amorphous InGaZnO4 of low density (5.24 g/cm³), O atom (bonded to 2 Ga and 1 Zn at 1.84 to 2.01 Å), defect-free, quenched sample 8
functional: r²SCAN with semicore states
remark: such values missed their lab check; a learned potential made the glass
oxygen-17 quadrupolar coupling C_Q: -5.00 MHz

amorphous HfO2 with 6.7 OH per nm², reaction [C4H9S]* + Hf(MeCp)2Me2 → Me* + [C4H9S]Hf(MeCp)2Me (Hf(MeCp)2Me2 = dimethylbis(methylcyclopentadienyl)hafnium) at a full inhibitor layer of butanethiol (bound by BuSH + OH* → C4H9S* + H2O; 3.3 per nm²), 1.19 nm² cell
functional: rev-vdW-DF2//r²SCAN+rVV10
remark: not checked against measurements; one patch of a glass that a learned potential made; the separated products may be too high
ΔE, separated reactants → separated products: 0.41 eV

wurtzite Al₀.₇₅Sc₀.₂₅N with 2.08% La on the cation sublattice, stress-free, one quasi-random Al35Sc12LaN48 cell, uniform polarization reversal through the layered hexagonal structure
functional: LDA
remark: the same calculation in r2SCAN+rVV10 missed its lab check; real films switch at far lower fields
intrinsic coercive field from the maximum slope of the switching path, forward: 14.7 MV/cm
ideal coercive field from the steepest point of the switching energy profile, backward: 13.7 MV/cm

XeF2 adsorbed on bare Ti(0001), coverage 0.84 per nm², reacted: split into Xe (unbound) and 2 × F (on Ti), 2 Xe-F bonds opened
functional: r²SCAN+rVV10
remark: the slab's magnetism is unchecked; the slab's magnetism is probably much exaggerated
closest bonding distance of adsorbate F to surface Ti: 2.07 angstrom